Computed values

We ran r²SCAN+rVV10 on β-Mg₂V₂O₇(010) with a tetragonal titanium aluminide (101) overlayer and found that its shortest distance across the interface is 1.86 Å and its interface dipole is -0.60 eV.
When P31c Si3N4(10-10) on Pm-3m SrTiO3(110) is calculated with r²SCAN+rVV10, the work of separation (WoS) is 3.17 J/m2, the shortest distance across the interface is 1.65 Å and the interface dipole is 3.19 eV.